Calculated properties

## In<sub>2</sub>LuLa<sub>5</sub>N<sub>2</sub> in I4/mmm, tetragonal
SevenNet-0 (machine-learned potential) results
C44: 21.02 GPa
ν<sub>H</sub>: 0.350
speed of sound (longitudinal, polycrystalline): 3.823 km s⁻¹
aggregate shear-wave velocity V<sub>S</sub>: 1.835 km s⁻¹
Debye temperature from elastic constants: 207.3 K

## SnAl<sub>2</sub>ZnN<sub>4</sub> in I-4, tetragonal
MACE-MPA-0+D3(BJ) (machine-learned potential) results
C44: 130.6 GPa
ν<sub>H</sub>: 0.294
speed of sound (longitudinal, polycrystalline): 7.559 km s⁻¹
aggregate shear-wave velocity V<sub>S</sub>: 4.083 km s⁻¹
Debye temperature from elastic constants: 593.7 K

## Ni<sub>2</sub>HfMg in Fm-3m, cubic
SOGGA results
C44: 75.39 GPa
ν<sub>H</sub>: 0.314
speed of sound (longitudinal, polycrystalline): 4.883 km s⁻¹
aggregate shear-wave velocity V<sub>S</sub>: 2.545 km s⁻¹
Debye temperature from elastic constants: 348.9 K

## SnSi<sub>6</sub>C in P3m1, trigonal
PET-MAD-S 1.6 (machine-learned potential) results
C44: 46.15 GPa
ν<sub>H</sub>: 0.273
empirically estimated Vickers hardness: 7.127 GPa
speed of sound (longitudinal, polycrystalline): 6.826 km s⁻¹
aggregate shear-wave velocity V<sub>S</sub>: 3.814 km s⁻¹
Debye temperature from elastic constants: 472.5 K

## AuAgRb<sub>2</sub>S<sub>2</sub> in P-6m2, hexagonal
DFT-PBEsol results
C44: 15.46 GPa
ν<sub>H</sub>: 0.350
speed of sound (longitudinal, polycrystalline): 3.167 km s⁻¹
aggregate shear-wave velocity V<sub>S</sub>: 1.522 km s⁻¹
Debye temperature from elastic constants: 171.7 K

## SnIn<sub>2</sub>S in I-42d, tetragonal
PET-OMAD-S (machine-learned potential) results
C44: 20.51 GPa
maximum phonon frequency at Γ (simulation cell): 225.2 cm^-1
ν<sub>H</sub>: 0.349
speed of sound (longitudinal, polycrystalline): 3.445 km s⁻¹
aggregate shear-wave velocity V<sub>S</sub>: 1.658 km s⁻¹
Debye temperature from elastic constants: 177.6 K

## Mo<sub>4</sub>Ta<sub>2</sub>Nb<sub>3</sub> in P-3m1, trigonal
DFT-PBEsol results
C44: 103.6 GPa
ν<sub>H</sub>: 0.344
speed of sound (longitudinal, polycrystalline): 5.434 km s⁻¹
aggregate shear-wave velocity V<sub>S</sub>: 2.647 km s⁻¹
Debye temperature from elastic constants: 348.4 K

## Y3LiAl2 in P4/mmm
DFT-PBEsol results
C44: 48.28 GPa
ν<sub>H</sub>: 0.235
speed of sound (longitudinal, polycrystalline): 4.822 km s⁻¹
aggregate shear-wave velocity V<sub>S</sub>: 2.838 km s⁻¹
Debye temperature from elastic constants: 327.3 K

## AlIr<sub>2</sub>TaSr in I-4m2, tetragonal
PET-MAD-S 1.6 (machine-learned potential) results
C44: 53.19 GPa
ν<sub>H</sub>: 0.314
speed of sound (longitudinal, polycrystalline): 4.168 km s⁻¹
aggregate shear-wave velocity V<sub>S</sub>: 2.169 km s⁻¹
Debye temperature from elastic constants: 265.2 K

## Al<sub>2</sub>Mo<sub>3</sub>Ta<sub>3</sub>C<sub>4</sub> in P-3m1, trigonal
PET-OMat-S (machine-learned potential) results
C44: 131.6 GPa
ν<sub>H</sub>: 0.266
speed of sound (longitudinal, polycrystalline): 6.013 km s⁻¹
aggregate shear-wave velocity V<sub>S</sub>: 3.394 km s⁻¹
Debye temperature from elastic constants: 478.7 K

## ZrLa<sub>2</sub>SrO<sub>6</sub> in R-3, rhombohedral
SevenNet-l3i5 (machine-learned potential) results
C44: 42.94 GPa
ν<sub>H</sub>: 0.272
speed of sound (longitudinal, polycrystalline): 5.324 km s⁻¹
aggregate shear-wave velocity V<sub>S</sub>: 2.979 km s⁻¹
Debye temperature from elastic constants: 387.4 K

## SrAl2SnO6 in R-3
MACE-MPA-0+D3(BJ) (machine-learned potential) results
C44: 30.04 GPa
maximum phonon frequency at Γ (simulation cell): 614.7 cm^-1
ν<sub>H</sub>: 0.289
speed of sound (longitudinal, polycrystalline): 6.605 km s⁻¹
aggregate shear-wave velocity V<sub>S</sub>: 3.597 km s⁻¹
Debye temperature from elastic constants: 501.3 K